DFT results

We ran transition-state theory on r2SCAN+rVV10 (no better than guessing on published processes) on the initial uptake of diethylzinc after the inhibitor (dimethylamino)trimethylsilane (100 Pa; a layer with a one-molecule gap in each cell wherever it stays) on clean (110) surface of molybdenum in comparison with amorphous SiO2 bearing 4.1 OH per square nanometer (P_prec = 10 Pa) (remark: this method missed its lab check on sticking probabilities; first steps on ideal surfaces, not a film's selectivity; one patch of a glass that a learned potential made; the slab has a lower form; this approach missed its lab check on selectivity; uptake on Mo(110) may be too high; uptake on SiO2 may be too high) and found that its base-10 logarithm of the uptake rate on Mo(110) relative to SiO2 at 150 °C is 6.7 and its base-10 logarithm of the uptake rate on Mo(110) relative to SiO2 at 250 °C is 6.4.